- adsorbate-free Mo (110) facet, N atom (in C8H24N4Ta; bonded to 2 C and Ta, and to Mo of the surface; N-C 1.45 to 1.47 Å, N-Ta 2.35 Å, N-surface Mo 2.19 Å) of reacted Ta(NMe2)5 (split into C8H24N4Ta (on Mo) and C2H6N (on Mo)), coverage 0.89 per nm²: r2SCAN ΔSCF on r2SCAN+rVV10 geometries (remark: its lab check passed, but had no case like this; other products may be lower) E_B(N 1s) (E_F = 0, calibrated to one experimental line) 398.61 eV
- zinc-blende InAs (F-43m), F on As's site, neutral, F relaxed off the site, like an interstitial beside a vacancy: r2SCAN F displacement from the ideal lattice site 1.20 Å
- monoclinic HfO₂, carbon–hydrogen defect pair (C_O–Hᵢ), charge 0, spin 1/2, on the O site with 3 Hf at a mean 2.08 Å, about C1 symmetry, nucleus: Hf with 6 O at 2.03 to 2.27 Å and 1 C at 2.30 Å, 2.3 Å from the atom with the most spin: r2SCAN on HSE06 geometries (remark: this charge is never the stable one) net spin within the atom's Voronoi cell 0.040 electrons
- amorphous In-Zn-O with In:Zn = 2:1, O atom (bonded to 3 In and 1 Zn; 3.72 Å from the defect) at interstitial H (charge -1; as a hydroxyl; nearest metals In at 2.5 Å, In at 2.8 Å, In at 2.8 Å, In at 3.1 Å and In at 3.4 Å): r2SCAN (remark: such values missed their lab check; a learned potential made the glass; metals trap two of the electrons, and in HSE06 such forms are almost never as stable as charge +1; includes a lasting rearrangement of the glass; the sign means little, as η is near 1) ¹⁷O C_Q -2.44 MHz, asymmetry parameter η of the electric field gradient tensor 0.96